Computed values

| Crystal | Symmetry | Functional | Result |
|---|---|---|---|
| NbTa2Mo | Fm-3m | PET-MAD-S 1.6 (machine-learned potential) | G_VRH 37.93 GPa; modulus of elasticity (Hill average) 104.7 GPa; elastic modulus C11 191.2 GPa; elastic modulus C12 122.9 GPa; elastic modulus C44 40.71 GPa; Hill-averaged Poisson ratio 0.380 |
| CsLiSnBr5Cl | P1 | MACE-MPA-0+D3(BJ) (machine-learned potential) | G_VRH 4.29 GPa; modulus of elasticity (Hill average) 11.33 GPa; largest normal-mode wavenumber at the simulation cell's Brillouin-zone center 273.5 1/cm; enthalpy of mixing ΔH_mix from the P312 end members CsLiSnCl6 and CsLiSnBr6 0.503 meV/atom; Hill-averaged Poisson ratio 0.320; longitudinal sound speed in the polycrystalline material 2.145 km/s |
| W2TaMo3 | P4mm | PET-OMat-S (machine-learned potential) | G_VRH 111.6 GPa; modulus of elasticity (Hill average) 292.4 GPa; elastic modulus C11 439.1 GPa; elastic modulus C12 166.1 GPa; elastic modulus C13 167.1 GPa; elastic modulus C33 431.4 GPa |
| As3PTe6 | Cm | PET-MAD-S 1.6+D3(BJ) (machine-learned potential) | G_VRH 17.10 GPa; modulus of elasticity (Hill average) 40.67 GPa; largest normal-mode wavenumber at the simulation cell's Brillouin-zone center 285.2 1/cm; enthalpy of mixing ΔH_mix from the C2/m end members As2Te3 and P2Te3 2.626 meV/atom; Hill-averaged Poisson ratio 0.189 |
| NbWTiC3 | Amm2 | PET-MAD-S 1.6 (machine-learned potential) | G_VRH 138.8 GPa; modulus of elasticity (Hill average) 354.1 GPa; Hill-averaged Poisson ratio 0.276; longitudinal sound speed in the polycrystalline material 6.998 km/s; polycrystalline transverse sound velocity 3.893 km/s; Debye temperature from elastic constants 582.1 K |
| LaCN2I | P21/m | PET-OMAD-S (machine-learned potential) | G_VRH 23.70 GPa; modulus of elasticity (Hill average) 62.36 GPa; Hill-averaged Poisson ratio 0.315; longitudinal sound speed in the polycrystalline material 3.979 km/s; polycrystalline transverse sound velocity 2.066 km/s; Debye temperature from elastic constants 261.3 K |
| Sc4GeO8 | C2/m | GGA-PBEsol | G_VRH 55.77 GPa; modulus of elasticity (Hill average) 146.6 GPa; largest normal-mode wavenumber at the simulation cell's Brillouin-zone center 699.8 1/cm; Hill-averaged Poisson ratio 0.314; longitudinal sound speed in the polycrystalline material 7.084 km/s; polycrystalline transverse sound velocity 3.686 km/s |
| strontium disilicide | P-3m1 | PET-OMat-S (machine-learned potential) | G_VRH 38.43 GPa; modulus of elasticity (Hill average) 93.04 GPa; ΔE (vs. I41/amd phase) 6.96 meV/atom; Hill-averaged Poisson ratio 0.210; longitudinal sound speed in the polycrystalline material 5.573 km/s; polycrystalline transverse sound velocity 3.375 km/s |